homogeneous gas-phase silylation step RhCl₃ + SiH₂Cl₂ → Rh(SiHCl₂)Cl₂ + HCl
functional: collision theory for hard spheres 5 Å across
remark: not checked against measurements; no saddle was found, and the real rate may be far lower; one step's saddle wasn't found in DFT
log10 of an upper bound on the rate constant in cm³ molecule⁻¹ s⁻¹ (100 °C, high-pressure limit): -9.6
log10 of an upper bound on the rate constant in cm³ molecule⁻¹ s⁻¹ (200 °C, high-pressure limit): -9.5
log10 of an upper bound on the rate constant in cm³ molecule⁻¹ s⁻¹ (300 °C, high-pressure limit): -9.5
log10 of an upper bound on the rate constant in cm³ molecule⁻¹ s⁻¹ (400 °C, high-pressure limit): -9.4

protolytic cleavage of a ligand from ScBr₃ by HN(CH₃)₂ yielding Sc(N(CH₃)₂)Br₂ and HBr in the gas phase
functional: collision-limit rate theory on PW6B95-D3(BJ)//ωB97X-D3(BJ)
remark: the same calculation in ωB97M-V missed its lab check on rates; no saddle was found, and the real rate may be far lower; the pair may be trapped as a complex
log10 of an upper bound on the rate constant in cm³ molecule⁻¹ s⁻¹ (100 °C, high-pressure limit): -21.3
log10 of an upper bound on the rate constant in cm³ molecule⁻¹ s⁻¹ (200 °C, high-pressure limit): -18.9
log10 of an upper bound on the rate constant in cm³ molecule⁻¹ s⁻¹ (300 °C, high-pressure limit): -17.3
log10 of an upper bound on the rate constant in cm³ molecule⁻¹ s⁻¹ (400 °C, high-pressure limit): -16.2

gas-phase reaction between Nb(CH₃)₃Cl₂ and SiCl₂ yielding the insertion product Nb(SiCl₃)(CH₃)₃Cl
functional: collision-limit rate theory on PW6B95-D3(BJ)//ωB97X-D3(BJ)
remark: the same calculation in ωB97M-V missed its lab check on rates; no saddle was found, and the real rate may be far lower; may be far slower at low pressure
log10 of an upper bound on the rate constant in cm³ molecule⁻¹ s⁻¹ (100 °C, high-pressure limit): -9.6
log10 of an upper bound on the rate constant in cm³ molecule⁻¹ s⁻¹ (200 °C, high-pressure limit): -9.5
log10 of an upper bound on the rate constant in cm³ molecule⁻¹ s⁻¹ (300 °C, high-pressure limit): -9.5
log10 of an upper bound on the rate constant in cm³ molecule⁻¹ s⁻¹ (400 °C, high-pressure limit): -9.4

ligand redistribution HfF₄(g) + In(CH₃)₃(g) → Hf(CH₃)F₃(g) + In(CH₃)₂F(g)
functional: collision-limit rate theory on ωB97M-V//ωB97X-D3(BJ)
remark: not checked against measurements; no saddle was found, and the real rate may be far lower
log10 of an upper bound on the rate constant in cm³ molecule⁻¹ s⁻¹ (100 °C, high-pressure limit): -22.2
log10 of an upper bound on the rate constant in cm³ molecule⁻¹ s⁻¹ (200 °C, high-pressure limit): -19.3
log10 of an upper bound on the rate constant in cm³ molecule⁻¹ s⁻¹ (300 °C, high-pressure limit): -17.5
log10 of an upper bound on the rate constant in cm³ molecule⁻¹ s⁻¹ (400 °C, high-pressure limit): -16.2

ligand redistribution TaH₃F₂(g) + BH₃(g) → TaH₄F(g) + BH₂F(g)
functional: collision-limit rate theory on r2SCAN-D4//ωB97X-D3(BJ)
remark: not checked against measurements; no saddle was found, and the real rate may be far lower; the pair may be trapped as a complex
log10 of an upper bound on the rate constant in cm³ molecule⁻¹ s⁻¹ (100 °C, high-pressure limit): -20.5
log10 of an upper bound on the rate constant in cm³ molecule⁻¹ s⁻¹ (200 °C, high-pressure limit): -17.8
log10 of an upper bound on the rate constant in cm³ molecule⁻¹ s⁻¹ (300 °C, high-pressure limit): -16.1
log10 of an upper bound on the rate constant in cm³ molecule⁻¹ s⁻¹ (400 °C, high-pressure limit): -14.8

gas-phase formation of Hf(NH₂)₂F₂ and HF from Hf(NH₂)F₃ and NH₃ by protonolysis
functional: collision-limit rate theory on r2SCAN-D4//ωB97X-D3(BJ)
remark: the same calculation in ωB97M-V missed its lab check on rates; no saddle was found, and the real rate may be far lower
log10 of an upper bound on the rate constant in cm³ molecule⁻¹ s⁻¹ (100 °C, high-pressure limit): -25.9
log10 of an upper bound on the rate constant in cm³ molecule⁻¹ s⁻¹ (200 °C, high-pressure limit): -22.3
log10 of an upper bound on the rate constant in cm³ molecule⁻¹ s⁻¹ (300 °C, high-pressure limit): -20.0
log10 of an upper bound on the rate constant in cm³ molecule⁻¹ s⁻¹ (400 °C, high-pressure limit): -18.3

gas-phase formation of Co(OOH)Cl and HCl from CoCl₂ and H₂O₂ by protonolysis
functional: collision-limit rate theory on PW6B95-D3(BJ)//ωB97X-D3(BJ)
remark: the same calculation in ωB97M-V missed its lab check on rates; no saddle was found, and the real rate may be far lower
log10 of an upper bound on the rate constant in cm³ molecule⁻¹ s⁻¹ (100 °C, high-pressure limit): -15.9
log10 of an upper bound on the rate constant in cm³ molecule⁻¹ s⁻¹ (200 °C, high-pressure limit): -14.4
log10 of an upper bound on the rate constant in cm³ molecule⁻¹ s⁻¹ (300 °C, high-pressure limit): -13.3
log10 of an upper bound on the rate constant in cm³ molecule⁻¹ s⁻¹ (400 °C, high-pressure limit): -12.6

ligand redistribution TiH₃F(g) + AlH₃(g) → TiH₄(g) + AlH₂F(g)
functional: collision-limit rate theory on r2SCAN-D4//ωB97X-D3(BJ)
remark: not checked against measurements; no saddle was found, and the real rate may be far lower; the pair may be trapped as a complex
log10 of an upper bound on the rate constant in cm³ molecule⁻¹ s⁻¹ (100 °C, high-pressure limit): -18.5
log10 of an upper bound on the rate constant in cm³ molecule⁻¹ s⁻¹ (200 °C, high-pressure limit): -16.5
log10 of an upper bound on the rate constant in cm³ molecule⁻¹ s⁻¹ (300 °C, high-pressure limit): -15.2
log10 of an upper bound on the rate constant in cm³ molecule⁻¹ s⁻¹ (400 °C, high-pressure limit): -14.3

ligand redistribution TaHF₄(g) + BH₃(g) → TaH₂F₃(g) + BH₂F(g)
functional: collision-limit rate theory on PW6B95-D3(BJ)//ωB97X-D3(BJ)
remark: not checked against measurements; no saddle was found, and the real rate may be far lower; the pair may be trapped as a complex
log10 of an upper bound on the rate constant in cm³ molecule⁻¹ s⁻¹ (100 °C, high-pressure limit): -13.1
log10 of an upper bound on the rate constant in cm³ molecule⁻¹ s⁻¹ (200 °C, high-pressure limit): -12.1
log10 of an upper bound on the rate constant in cm³ molecule⁻¹ s⁻¹ (300 °C, high-pressure limit): -11.5
log10 of an upper bound on the rate constant in cm³ molecule⁻¹ s⁻¹ (400 °C, high-pressure limit): -11.1

protolytic cleavage of a ligand from InCl₃ by (CH₃)₂NNH₂ yielding In(CH₃N(CH₃)NH)Cl₂ and HCl in the gas phase
functional: collision-limit rate theory on PW6B95-D3(BJ)//ωB97X-D3(BJ)
remark: the same calculation in ωB97M-V missed its lab check on rates; no saddle was found, and the real rate may be far lower; the pair may be trapped as a complex
log10 of an upper bound on the rate constant in cm³ molecule⁻¹ s⁻¹ (100 °C, high-pressure limit): -21.4
log10 of an upper bound on the rate constant in cm³ molecule⁻¹ s⁻¹ (200 °C, high-pressure limit): -19.0
log10 of an upper bound on the rate constant in cm³ molecule⁻¹ s⁻¹ (300 °C, high-pressure limit): -17.5
log10 of an upper bound on the rate constant in cm³ molecule⁻¹ s⁻¹ (400 °C, high-pressure limit): -16.4

gas-phase formation of Zr(NH₂)₄ and HCl from Zr(NH₂)₃Cl and NH₃ by protonolysis
functional: collision-limit rate theory on PBE0-D3(BJ)//ωB97X-D3(BJ)
remark: the same calculation in ωB97M-V missed its lab check on rates; no saddle was found, and the real rate may be far lower
log10 of an upper bound on the rate constant in cm³ molecule⁻¹ s⁻¹ (100 °C, high-pressure limit): -25.4
log10 of an upper bound on the rate constant in cm³ molecule⁻¹ s⁻¹ (200 °C, high-pressure limit): -21.9
log10 of an upper bound on the rate constant in cm³ molecule⁻¹ s⁻¹ (300 °C, high-pressure limit): -19.5
log10 of an upper bound on the rate constant in cm³ molecule⁻¹ s⁻¹ (400 °C, high-pressure limit): -17.9

ligand redistribution InF₃(g) + In(CH₃)₃(g) → In(CH₃)F₂(g) + In(CH₃)₂F(g)
functional: collision theory for hard spheres 5 Å across
remark: not checked against measurements; no saddle was found, and the real rate may be far lower; the pair may be trapped as a complex
log10 of an upper bound on the rate constant in cm³ molecule⁻¹ s⁻¹ (100 °C, high-pressure limit): -9.6
log10 of an upper bound on the rate constant in cm³ molecule⁻¹ s⁻¹ (200 °C, high-pressure limit): -9.6
log10 of an upper bound on the rate constant in cm³ molecule⁻¹ s⁻¹ (300 °C, high-pressure limit): -9.5
log10 of an upper bound on the rate constant in cm³ molecule⁻¹ s⁻¹ (400 °C, high-pressure limit): -9.5

the gas-phase ligand exchange Zr(N(CH3)2)4 + AlCl3 → Zr(N(CH3)2)3Cl + Al(N(CH3)2)Cl2
functional: collision theory for hard spheres 5 Å across
remark: not checked against measurements; no saddle was found, and the real rate may be far lower; the pair may be trapped as a complex
log10 of an upper bound on the rate constant in cm³ molecule⁻¹ s⁻¹ (100 °C, high-pressure limit): -9.6
log10 of an upper bound on the rate constant in cm³ molecule⁻¹ s⁻¹ (200 °C, high-pressure limit): -9.6
log10 of an upper bound on the rate constant in cm³ molecule⁻¹ s⁻¹ (300 °C, high-pressure limit): -9.5
log10 of an upper bound on the rate constant in cm³ molecule⁻¹ s⁻¹ (400 °C, high-pressure limit): -9.5

formation of Al(CH₃)₂ and HBr from AlH(CH₃)₂ and a free Br atom via gas-phase abstraction
functional: collision-limit rate theory on CCSD(T)//ωB97X-D3(BJ)
remark: this method's rates of abstraction were about tenfold off measurements; no saddle was found, and the real rate may be far lower; the pair may be trapped as a complex
log10 of an upper bound on the rate constant in cm³ molecule⁻¹ s⁻¹ (100 °C, high-pressure limit): -9.4
log10 of an upper bound on the rate constant in cm³ molecule⁻¹ s⁻¹ (200 °C, high-pressure limit): -9.4
log10 of an upper bound on the rate constant in cm³ molecule⁻¹ s⁻¹ (300 °C, high-pressure limit): -9.3
log10 of an upper bound on the rate constant in cm³ molecule⁻¹ s⁻¹ (400 °C, high-pressure limit): -9.3

gas-phase formation of Y(CH₃O)Cl₂ and HCl from YCl₃ and CH₃OH by protonolysis
functional: collision-limit rate theory on PBE0-D3(BJ)//ωB97X-D3(BJ)
remark: the same calculation in ωB97M-V missed its lab check on rates; no saddle was found, and the real rate may be far lower; the pair may be trapped as a complex
log10 of an upper bound on the rate constant in cm³ molecule⁻¹ s⁻¹ (100 °C, high-pressure limit): -14.0
log10 of an upper bound on the rate constant in cm³ molecule⁻¹ s⁻¹ (200 °C, high-pressure limit): -13.0
log10 of an upper bound on the rate constant in cm³ molecule⁻¹ s⁻¹ (300 °C, high-pressure limit): -12.4
log10 of an upper bound on the rate constant in cm³ molecule⁻¹ s⁻¹ (400 °C, high-pressure limit): -11.9

gas-phase formation of TiH₃I and HI from TiH₂I₂ and H₂ by protonolysis
functional: collision-limit rate theory on r2SCAN-D4//ωB97X-D3(BJ)
remark: the same calculation in ωB97M-V missed its lab check on rates; no saddle was found, and the real rate may be far lower
log10 of an upper bound on the rate constant in cm³ molecule⁻¹ s⁻¹ (100 °C, high-pressure limit): -36.0
log10 of an upper bound on the rate constant in cm³ molecule⁻¹ s⁻¹ (200 °C, high-pressure limit): -30.1
log10 of an upper bound on the rate constant in cm³ molecule⁻¹ s⁻¹ (300 °C, high-pressure limit): -26.3
log10 of an upper bound on the rate constant in cm³ molecule⁻¹ s⁻¹ (400 °C, high-pressure limit): -23.6

the gas-phase protolysis WOF4 + CH3C(O)OH → WO(CH3C(O)O)F3 + HF
functional: collision-limit rate theory on CCSD(T)//ωB97X-D3(BJ)
remark: the same calculation in ωB97M-V missed its lab check on rates; no saddle was found, and the real rate may be far lower; a second search found a slower path, over a saddle
log10 of an upper bound on the rate constant in cm³ molecule⁻¹ s⁻¹ (100 °C, high-pressure limit): -9.8
log10 of an upper bound on the rate constant in cm³ molecule⁻¹ s⁻¹ (200 °C, high-pressure limit): -9.9
log10 of an upper bound on the rate constant in cm³ molecule⁻¹ s⁻¹ (300 °C, high-pressure limit): -9.9
log10 of an upper bound on the rate constant in cm³ molecule⁻¹ s⁻¹ (400 °C, high-pressure limit): -10.0

ligand redistribution TaH₃Br₂(g) + BH₃(g) → TaH₄Br(g) + BH₂Br(g)
functional: collision-limit rate theory on r2SCAN-D4//ωB97X-D3(BJ)
remark: not checked against measurements; no saddle was found, and the real rate may be far lower; the pair may be trapped as a complex
log10 of an upper bound on the rate constant in cm³ molecule⁻¹ s⁻¹ (100 °C, high-pressure limit): -25.2
log10 of an upper bound on the rate constant in cm³ molecule⁻¹ s⁻¹ (200 °C, high-pressure limit): -21.6
log10 of an upper bound on the rate constant in cm³ molecule⁻¹ s⁻¹ (300 °C, high-pressure limit): -19.2
log10 of an upper bound on the rate constant in cm³ molecule⁻¹ s⁻¹ (400 °C, high-pressure limit): -17.5

the gas-phase ligand exchange ScHCl2 + SiH4 → ScH2Cl + SiH3Cl
functional: collision-limit rate theory on CCSD(T)//ωB97X-D3(BJ)
remark: not checked against measurements; no saddle was found, and the real rate may be far lower
log10 of an upper bound on the rate constant in cm³ molecule⁻¹ s⁻¹ (100 °C, high-pressure limit): -29.3
log10 of an upper bound on the rate constant in cm³ molecule⁻¹ s⁻¹ (200 °C, high-pressure limit): -24.9
log10 of an upper bound on the rate constant in cm³ molecule⁻¹ s⁻¹ (300 °C, high-pressure limit): -22.0
log10 of an upper bound on the rate constant in cm³ molecule⁻¹ s⁻¹ (400 °C, high-pressure limit): -20.0

the gas-phase abstraction Ta(CH3)3Cl2 + SiCl3 → Ta(CH3)3Cl + SiCl4
functional: collision-limit rate theory on ωB97M-V//ωB97X-D3(BJ)
remark: not checked against measurements; no saddle was found, and the real rate may be far lower; a second search found a slower path, over a saddle; strong spin-orbit coupling is left out
log10 of an upper bound on the rate constant in cm³ molecule⁻¹ s⁻¹ (100 °C, high-pressure limit): -9.6
log10 of an upper bound on the rate constant in cm³ molecule⁻¹ s⁻¹ (200 °C, high-pressure limit): -9.6
log10 of an upper bound on the rate constant in cm³ molecule⁻¹ s⁻¹ (300 °C, high-pressure limit): -9.5
log10 of an upper bound on the rate constant in cm³ molecule⁻¹ s⁻¹ (400 °C, high-pressure limit): -9.5

ligand redistribution NbHCl₄(g) + BH₃(g) → NbH₂Cl₃(g) + BH₂Cl(g)
functional: collision-limit rate theory on r2SCAN-D4//ωB97X-D3(BJ)
remark: not checked against measurements; no saddle was found, and the real rate may be far lower
log10 of an upper bound on the rate constant in cm³ molecule⁻¹ s⁻¹ (100 °C, high-pressure limit): -13.6
log10 of an upper bound on the rate constant in cm³ molecule⁻¹ s⁻¹ (200 °C, high-pressure limit): -12.4
log10 of an upper bound on the rate constant in cm³ molecule⁻¹ s⁻¹ (300 °C, high-pressure limit): -11.6
log10 of an upper bound on the rate constant in cm³ molecule⁻¹ s⁻¹ (400 °C, high-pressure limit): -11.0

ligand redistribution TiH₃F(g) + BH₃(g) → TiH₄(g) + BH₂F(g)
functional: collision-limit rate theory on PW6B95-D3(BJ)//ωB97X-D3(BJ)
remark: not checked against measurements; no saddle was found, and the real rate may be far lower; the pair may be trapped as a complex
log10 of an upper bound on the rate constant in cm³ molecule⁻¹ s⁻¹ (100 °C, high-pressure limit): -22.2
log10 of an upper bound on the rate constant in cm³ molecule⁻¹ s⁻¹ (200 °C, high-pressure limit): -19.4
log10 of an upper bound on the rate constant in cm³ molecule⁻¹ s⁻¹ (300 °C, high-pressure limit): -17.6
log10 of an upper bound on the rate constant in cm³ molecule⁻¹ s⁻¹ (400 °C, high-pressure limit): -16.3

gas-phase ligand exchange MgCp2 + AlH3 → MgHCp + AlH2Cp
functional: collision-limit rate theory on r2SCAN-D4//ωB97X-D3(BJ)
remark: not checked against measurements; no saddle was found, and the real rate may be far lower
log10 of an upper bound on the rate constant in cm³ molecule⁻¹ s⁻¹ (100 °C, high-pressure limit): -15.6
log10 of an upper bound on the rate constant in cm³ molecule⁻¹ s⁻¹ (200 °C, high-pressure limit): -13.8
log10 of an upper bound on the rate constant in cm³ molecule⁻¹ s⁻¹ (300 °C, high-pressure limit): -12.7
log10 of an upper bound on the rate constant in cm³ molecule⁻¹ s⁻¹ (400 °C, high-pressure limit): -11.8

the gas-phase ligand exchange AlH2Cl + BH3 → AlH3 + BH2Cl
functional: collision-limit rate theory on r2SCAN-D4//ωB97X-D3(BJ)
remark: not checked against measurements; no saddle was found, and the real rate may be far lower; the pair may be trapped as a complex
log10 of an upper bound on the rate constant in cm³ molecule⁻¹ s⁻¹ (100 °C, high-pressure limit): -18.2
log10 of an upper bound on the rate constant in cm³ molecule⁻¹ s⁻¹ (200 °C, high-pressure limit): -16.3
log10 of an upper bound on the rate constant in cm³ molecule⁻¹ s⁻¹ (300 °C, high-pressure limit): -15.0
log10 of an upper bound on the rate constant in cm³ molecule⁻¹ s⁻¹ (400 °C, high-pressure limit): -14.1

gas-phase protolysis Ir(acac)(CO)2 + CH3CH(CH3)OH → Ir(CH3CH(CH3)O)(CO)2 + Hacac, Hacac: acetylacetone (enol), acac: acetylacetonate
functional: collision-limit rate theory on PW6B95-D3(BJ)//ωB97X-D3(BJ)
remark: the same calculation in ωB97M-V missed its lab check on rates; no saddle was found, and the real rate may be far lower
log10 of an upper bound on the rate constant in cm³ molecule⁻¹ s⁻¹ (100 °C, high-pressure limit): -27.0
log10 of an upper bound on the rate constant in cm³ molecule⁻¹ s⁻¹ (200 °C, high-pressure limit): -22.9
log10 of an upper bound on the rate constant in cm³ molecule⁻¹ s⁻¹ (300 °C, high-pressure limit): -20.3
log10 of an upper bound on the rate constant in cm³ molecule⁻¹ s⁻¹ (400 °C, high-pressure limit): -18.5

gas-phase abstraction Ir(MeCp)(chd) + Cl → Ir(cyclo[CH2CHCHCHCHCH])(MeCp) + HCl, chd: 1,3-cyclohexadiene
functional: collision theory for hard spheres 5 Å across
remark: not checked against measurements; no saddle was found, and the real rate may be far lower; one step's saddle wasn't found in DFT
log10 of an upper bound on the rate constant in cm³ molecule⁻¹ s⁻¹ (100 °C, high-pressure limit): -9.4
log10 of an upper bound on the rate constant in cm³ molecule⁻¹ s⁻¹ (200 °C, high-pressure limit): -9.4
log10 of an upper bound on the rate constant in cm³ molecule⁻¹ s⁻¹ (300 °C, high-pressure limit): -9.3
log10 of an upper bound on the rate constant in cm³ molecule⁻¹ s⁻¹ (400 °C, high-pressure limit): -9.3

ligand redistribution HfH₂Cl₂(g) + BH₃(g) → HfH₃Cl(g) + BH₂Cl(g)
functional: collision-limit rate theory on CCSD(T)//ωB97X-D3(BJ)
remark: not checked against measurements; no saddle was found, and the real rate may be far lower; the pair may be trapped as a complex
log10 of an upper bound on the rate constant in cm³ molecule⁻¹ s⁻¹ (100 °C, high-pressure limit): -26.4
log10 of an upper bound on the rate constant in cm³ molecule⁻¹ s⁻¹ (200 °C, high-pressure limit): -22.7
log10 of an upper bound on the rate constant in cm³ molecule⁻¹ s⁻¹ (300 °C, high-pressure limit): -20.2
log10 of an upper bound on the rate constant in cm³ molecule⁻¹ s⁻¹ (400 °C, high-pressure limit): -18.5

gas-phase formation of Al(NH₂)₃ and HCl from Al(NH₂)₂Cl and NH₃ by protonolysis
functional: collision-limit rate theory on PBE0-D3(BJ)//ωB97X-D3(BJ)
remark: the same calculation in ωB97M-V missed its lab check on rates; no saddle was found, and the real rate may be far lower
log10 of an upper bound on the rate constant in cm³ molecule⁻¹ s⁻¹ (100 °C, high-pressure limit): -21.1
log10 of an upper bound on the rate constant in cm³ molecule⁻¹ s⁻¹ (200 °C, high-pressure limit): -18.6
log10 of an upper bound on the rate constant in cm³ molecule⁻¹ s⁻¹ (300 °C, high-pressure limit): -16.9
log10 of an upper bound on the rate constant in cm³ molecule⁻¹ s⁻¹ (400 °C, high-pressure limit): -15.8